DFT results

We ran HSE06@PBE on LaAgO2 [R-3m] and found that its computed minimum direct band gap is 4.435 eV.